- non-crystalline In-Ga oxide of metal composition In:Ga = 3:1, O atom (bonded to 3 In; 2.85 Å from the defect) at interstitial H (charge -1; as a hydroxyl; nearest metals In at 2.5 Å, In at 2.6 Å, In at 2.8 Å, In at 3.0 Å and In at 3.3 Å): DFT-r2SCAN (remark: such values missed their lab check; a learned potential made the glass; it may ionize in a larger cell; metals trap two of the electrons, and in HSE06 such forms are almost never as stable as charge +1) quadrupole coupling C_Q of ¹⁷O 4.54 MHz, field-gradient asymmetry η 0.53
- Al2Cu (No. 140), Cl-O complex (off-center substitutional Cl at the Al site, interstitial O), 96-site supercell of the θ phase, d(Cl–O) = 2.80 Å, 1 host atom adjacent to both, CN(Cl–Al) = 3, CN(O–Al) = 3: DFT-r2SCAN (remark: not checked against measurements; the lone Cl has another site of nearly the same energy; may include binding to the vacancy beside Cl; may not be converged with the k-mesh) binding energy (positive if they attract) -0.039 eV
- unmodified tungsten (110), ordered monolayer of the phosphonic acid C11H23O3P (R-PO(OH)2 → RPO3H* + ½ H2, R = undec-10-enyl), 2-molecule cell, 4.04 molecules/nm²: rev-vdW-DF2 number of gauche bonds in the tails 0 per cell, mean number of bonds to the surface 3 per molecule, mean bond length from the molecule's O to the surface's W 2.31 Å
- crystalline Ti(C12H23P)2Cl4 (C12H23P SMILES: C1CCC(PC2CCCCC2)CC1), molecular crystal, sp. gr. P21/c, Z(primitive) = 2: PBE0-D4//rev-vdW-DF2 (remark: the same calculation in rev-vdW-DF2 missed its lab check on differences between like compounds) sublimation enthalpy at 298 K 171.0 kJ/mol
- MoSi2 (No. 139), brittle cleavage along a (001) sheet of F solutes occupying Si lattice sites, C11b structure with 2.44 F atoms per nm² (equivalently 1 per 4 2D primitive cells), neutral cell, separation between planes 1.33 Å apart, both cleavage faces terminated by Si: r2SCAN+rVV10 on r2SCAN geometries (remark: not checked against measurements) change in the relaxed work of separation per F atom (its segregation energy from the crystal to the new surface, negative if it embrittles) -3.25 eV, relative change in the relaxed work of separation (from the pure crystal's) -23.2 %, relaxed work of separation (both faces together) 4.21 J/m²
- non-crystalline In-Zn oxide of metal composition In:Zn = 5:1, O atom (neighbours Zn at 1.99 Å (which has 4 O), In at 2.11 Å (6 O), In at 2.12 Å (5 O); 3.23 Å from the defect) at an O vacancy (charge 0; the missing O was bonded to 3 In and 1 Zn; nearest metals In at 2.0 Å, In at 2.2 Å, In at 2.5 Å, Zn at 3.3 Å and In at 3.5 Å), broadened by 1 eV, energy scale aligned to the experimental peak of ZnO: LAK with a full core hole on r2SCAN geometries (remark: not checked against measurements; a learned potential made the glass; it may ionize in a larger cell) peak cross-section of the O K-edge absorption (1st of 4 peaks) 1.16 Mb, peak cross-section of the O K-edge absorption (2nd of 4 peaks) 0.65 Mb, peak cross-section of the O K-edge absorption (3rd of 4 peaks) 0.57 Mb, peak cross-section of the O K-edge absorption (4th of 4 peaks) 0.46 Mb
- aqueous-phase HCl attack cleaving the Ge–N linkage of the GeF3-NH2 cluster representing an oxidized germanium nitride surface, 3 more waters included explicitly, 1 mol dm⁻³ etchant with its components already associated, proceeds associatively: PBE0-D3(BJ)/SMD//B3LYP-D4 (remark: this method missed its lab check) Gibbs energy of the reactant complex relative to the separated reactants (25 °C) 23.8 kJ/mol, Gibbs energy of the first intermediate relative to the separated reactants (adduct, 25 °C) -19.2 kJ/mol, Gibbs energy of the second intermediate relative to the separated reactants (adduct, 25 °C) -42.6 kJ/mol, Gibbs energy of the third transition state relative to the separated reactants (Ge-O forms, 25 °C) -34.7 kJ/mol, Gibbs energy of the third intermediate relative to the separated reactants (adduct, 25 °C) -79.8 kJ/mol, Gibbs energy of the fourth transition state relative to the separated reactants (Ge-N breaks and 3 H transfers, 25 °C) 4.3 kJ/mol
- α-Al2O3 (R-3c), Mg on Al's site next to a vacancy of O, net spin 0 μB at charge +1 and 1 μB at charge 0: DD-r2SCAN transition level above valence band (+1/0) 4.98 eV, transition level below conduction band (+1/0) 5.17 eV
- α-quartz SiO2(10-10) with 7.6 vicinal silanols per nm², band of the O-H stretch of hydrogen-bonded OH bonded to Si (the higher in wavenumber of 2 such; one mode per cell) at the reacting site after the step O-H* + HfCl4 → O-HfCl3* + HCl, 1.3 nm² cell: DFT-PBEsol (remark: not checked against measurements; the product may have lower forms) infrared intensity (per cell, field normal to the surface) 16 km/mol
- Ru(0001) (clean surface), O atom (bonded to C; one of 2 alike) of intact adsorbed dicobalt hexacarbonyl tert-butylacetylene, at a coverage of 0.63/nm²: r2SCAN ΔSCF on r2SCAN+rVV10 geometries (remark: not checked against measurements; partly dissociated, with a bond stretched by over 18%; a charge-transfer final state, so the main line may lie higher) core-level O 1s binding-energy shift (relative to O bonded to C in gaseous CCTBA, after adding the adsorbate-free surface's work function) -2.03 eV, final-state (screening) part of the O 1s shift (relative to O bonded to C in gaseous CCTBA, after adding the adsorbate-free surface's work function) -1.98 eV
- ordered Mg0.5Zn0.5O (No. 26), Ba_Mg center, chemically ordered alloy, growth conditions giving the lowest formation energy, Δμ(Ba) = -4.66 eV, Δμ(Mg) = -4.85 eV with respect to elemental Ba and Mg: r2SCAN with HSE06 band edges + a polaron self-interaction correction (remark: the host itself is unstable; the chemical potentials are unsure; not converged with the cell's size; not checked against measurements) formation energy with Fermi level at valence band top (charge +1) 0.86 eV
- cycloocta-1,5-diene adlayer on Rh(100), 1.16 nm² cell, cod: 1,5-cyclooctadiene: rev-vdW-DF2 (remark: not checked against measurements; lies above a mixture of thinner and denser layers in rev-vdW-DF2) mean adsorption energy per adsorbate (negative if bound) (2.6 per nm²) -1.87 eV
- aqueous Si-Si cleavage reaction between HF and the SiF3-SiH2F cluster model of silicon, 3 added explicit waters, c(etchant) = 1 mol/L, along the associative path: DLPNO-CCSD(T)/CBS//B3LYP-D4 plus ωB97M-V/SMD solvation (remark: this method missed its lab check) Gibbs energy barrier at 25 °C (largest rise from the reactants or any minimum reached first, even off the path) 111.3 kJ/mol, log10 of the Eyring rate per bond in s⁻¹ (25 °C, 1 mol/L of etchant) -6.7
- amorphous Ga-Zn oxide (Ga:Zn = 1:2), Zn atom (bonded to 4 O at 1.93 to 2.02 Å), defect-free, quenched sample 3: r2SCAN with semicore states (remark: such values missed their lab check; a learned potential made the glass) quadrupole coupling C_Q of ⁶⁷Zn 26.2 MHz
- W_Hf paired with an adjacent V_S in unsupported monolayer 1T-HfS2: dielectric-dependent range-separated hybrid r2SCAN (remark: an unsure charge correction; such values missed their lab check) transition level above valence band (-1/-2) 3.14 eV, transition level below conduction band (-1/-2) -0.08 eV, transition level relative to the vacuum level (-1/-2) -4.36 eV
- non-crystalline In-Zn oxide of metal composition In:Zn = 2:1, O atom (bonded to 2 In and 1 Zn at 1.94 to 2.04 Å), undefected host, quenched structure no. 8: LAK on r2SCAN geometries (remark: such values missed their lab check; a learned potential made the glass) quadrupole coupling C_Q of ¹⁷O 5.10 MHz
- Hf(HCl)CpNCl2 adsorbed on Hf/N-terminated HfN(100): rev-vdW-DF2 (remark: an adsorbate's ring lies on the surface, and has nearly left its metal; some starts fell apart, so it may be short-lived) net Bader charge on the adsorbate -1.92 e, work function change on adsorption (one adsorbate per 1.54 nm²) 0.43 eV, highest harmonic wavenumber of the adsorbate 3100 cm-1
- t-Hf0.5Zr0.5O2 (001) slab in vacuum (P42/nmc, 8 cation layers), 2 H2O adsorbed on each side of the slab per 26 Å² cell, Hf and Zr on alternating planes, indexed to a 3.6 × 3.6 × 5.2 Å bulk cell: PBEsol on r2SCAN+rVV10 geometries (remark: not checked against measurements) energy of the crystal that it was cut from relative to the bulk monoclinic (P21/c) phase 106.7 meV per cation
- a free-standing (100) film of 6 cation layers cut from polar orthorhombic (Pca21) HfO2, polar axis c, with 1 × (3 O replaced by 2 N) on each face per 25 Å² cell: one-shot HSE06 on r2SCAN+rVV10 orbitals and geometries (remark: not checked against measurements; the bare film is only metastable) energy change from the bare film (per 3 O replaced by 2 N, taking up NH3 and giving off H2O, negative if favorable) 4.887 eV, change in ionisation energy from the bare film (from the bulk band edge, mean of both faces) 0.20 eV
- amorphous In-Ga-Zn oxide (In:Ga:Zn = 3:1:1), O atom (neighbours Ga at 1.83 Å (which has 4 O), Zn at 1.93 Å (4 O), In at 2.16 Å (5 O)), defect-free, quenched sample 6, 1 eV broadening, energy scale calibrated to ZnO's measured peak: r2SCAN with half a core hole (remark: such values missed their lab check; a learned potential made the glass) onset of the O K-edge absorption (where the cross-section reaches 0.25 Mb) 531.65 eV, centroid of the O K-edge absorption (over 528 to 548 eV) 538.98 eV, peak energy of the O K-edge absorption (1st of 2 peaks) 534.8 eV, peak energy of the O K-edge absorption (2nd of 2 peaks) 538.4 eV
- Cl at the coincidence interface of W(001) with TiN(001), one solute atom per 0.80 nm², matched at 8:9 surface cells, rotated by 45°, TiN strained by -0.2% and -0.2%: DFT-PBEsol (remark: not checked against measurements; an idealized interface, with no sites tried inside the TiN) segregation energy from a substitutional site in bulk W (negative if bound) (most stable site) -3.72 eV
- C2H6* → C2H5* + H*, Al/Cu-terminated η2-CuAl(001), axes b < c < a: harmonic transition-state theory on r2SCAN+rVV10//rev-vdW-DF2 (remark: the same calculation in rev-vdW-DF2 missed its lab check on barriers) log10 of the forward rate constant in s⁻¹ (200 °C) -1.9, log10 of the forward rate constant in s⁻¹ (300 °C) 0.4, log10 of the forward rate constant in s⁻¹ (400 °C) 2.0, log10 of the backward rate constant in s⁻¹ (300 °C, per site at unit coverages) 1.0, log10 of the reaction probability per collision from the gas (300 °C) -11.4
- Pt (No. 225), (553) surface, off-cut from (111), not reconstructed: RPBE on rescaled PBEsol geometries (remark: not checked against measurements) surface energy 1.4 J/m2; vs observed: Pt (Fm-3m): mean surface energy = 2.28 J/m² (polycrystal)
- a-WO3, reaction W-O + HF → W-F + H-O of one molecule with one W-O bond, one bond chosen for product stability, 1.76 Å long, coordination 5 O at the attacked W and 2 W at the leaving O, angle at that O 126°: PBE0-D3(BJ) on r2SCAN+rVV10 geometries (remark: a learned potential made the glass; its cells are open ones, with large voids; the molecule falls apart with no barrier) theoretical gap of the cell at Γ (in the product) 4.30 eV